Computed values

r²SCAN predicts that Ni substituting for Al at the coincidence interface of RhAl(110) with O-terminated α-quartz SiO2(0001) (most stable site, one solute atom per 1.25 nm², matched at 10:6 surface cells, rotated by 0°, SiO2 strained by 0.9% and -1.1%) (remark: an idealized interface, with no sites tried inside the SiO2; the partner has distorted) has a nearest Rh neighbor distance of the Ni solute of 2.47 Å, a nearest Al neighbor distance of the Ni solute of 2.87 Å, a Bader charge of the nickel solute of 0.20 e, an on-site moment of the Ni solute by Hirshfeld population analysis of 0.92 Bohr magnetons and a Voronoi volume of the Ni solute of 13.0 Å3.